{"formula": "Au4PdY", "sg": "Cmcm, No. 63", "xc": "r²SCAN", "volume per atom [Å3/atom]": 19}
{"formula": "Hf3S5Te", "sg": "P3m1, No. 156", "xc": "rev-vdW-DF2", "volume per atom [Å3/atom]": 23}
{"formula": "Pd3SnTe2Se6", "sg": "P1, No. 1", "xc": "GGA-PBEsol", "volume per atom [Å3/atom]": 21}
{"formula": "Cu2Fe4Ti5Zr", "sg": "I4/mmm, No. 139", "xc": "r²SCAN", "volume per atom [Å3/atom]": 14}
{"formula": "MnNaKH6", "sg": "P4_2/mmc, No. 131", "xc": "GGA-PBEsol", "volume per atom [Å3/atom]": 13}
{"formula": "Sn7Au2Ca", "sg": "I4/mmm, No. 139", "case": "+0.75% uniaxial strain along [001]", "xc": "GGA-PBEsol", "volume per atom [Å3/atom]": 26}
{"formula": "MoTa2Si5C8", "sg": "R3m, No. 160", "xc": "r²SCAN", "volume per atom [Å3/atom]": 12}
{"formula": "Ag2HgSiS4", "sg": "Pmn21", "xc": "GGA-PBEsol", "volume per atom [Å3/atom]": 22}
{"formula": "PtVTi2N", "sg": "P4/mmm, No. 123", "case": "-1.5% biaxial strain in the (110) plane", "xc": "PET-OMAD-S (machine-learned potential)", "volume per atom [Å3/atom]": 13}
{"formula": "Ba2AlNbO6", "sg": "Fm-3m", "xc": "SevenNet-l3i5 (machine-learned potential)", "volume per atom [Å3/atom]": 13}
{"formula": "SnSc4Se3", "sg": "Cmmm, No. 65", "case": "-1.5% biaxial strain in the (010) plane", "xc": "r²SCAN", "volume per atom [Å3/atom]": 21}
{"formula": "Ni2WTiSi2", "sg": "P2_1/m, No. 11", "case": "at 10 GPa", "xc": "PET-OMat-S (machine-learned potential)", "volume per atom [Å3/atom]": 12}
{"formula": "Pb3Ti5", "sg": "P6_3/mcm, No. 193", "case": "+2.4% uniaxial strain along [0001]", "xc": "GGA-PBEsol", "volume per atom [Å3/atom]": 20}
{"formula": "TiSi4C5", "sg": "R3m, No. 160", "xc": "GFN1-xTB (tight binding)", "volume per atom [Å3/atom]": 11}
{"formula": "NiPt2Fe3Mn2", "sg": "Pmm2, No. 25", "xc": "SevenNet-l3i5 (machine-learned potential)", "remark": "not the ground state", "volume per atom [Å3/atom]": 12}
{"formula": "Ag2Co4TaTi", "sg": "P-4m2, No. 115", "xc": "GGA-PBEsol", "volume per atom [Å3/atom]": 13}
{"formula": "Co2Fe3Mn2", "sg": "I4mm, No. 107", "xc": "PET-OMat-S (machine-learned potential)", "volume per atom [Å3/atom]": 11}
{"formula": "Ni7LaO12", "sg": "Im-3, No. 204", "case": "at 9 GPa", "xc": "PET-OMat-S (machine-learned potential)", "volume per atom [Å3/atom]": 9}
{"formula": "B8P6SbAs", "sg": "Amm2, No. 38", "case": "-2.4% uniaxial strain along [001]", "xc": "PET-OMAD-S (machine-learned potential)", "volume per atom [Å3/atom]": 12}
{"formula": "Li2Au2La", "sg": "I4/mmm, No. 139", "case": "-1.6% biaxial strain in the (001) plane", "xc": "CHGNet 0.3.0 (machine-learned potential)", "volume per atom [Å3/atom]": 21}
{"formula": "Ti2TaO6", "sg": "P312, No. 149", "xc": "GGA-PBEsol", "volume per atom [Å3/atom]": 11}
{"formula": "HNiS2", "sg": "Pmn2_1, No. 31", "xc": "r²SCAN+rVV10", "volume per atom [Å3/atom]": 14}
{"formula": "NpN", "sg": "Fm-3m, No. 225", "xc": "MS-PBEl", "volume per atom [Å3/atom]": 14}
{"formula": "CoNi5Cu4", "sg": "P4/mmm", "case": "-0.8% uniaxial strain along [100]", "xc": "EAM (force field)", "volume per atom [Å3/atom]": 11}